Calculated properties

* Ti2PtNiSi4 (space group Pm): SCAN calculated energy band gap 0.00 eV
* ScNaF4 (space group R-3m), +0.8% uniaxial strain along [0001]: GLLB-SC (remark: doubtful) hole effective mass m_h* harmonically averaged over directions 2.916 m₀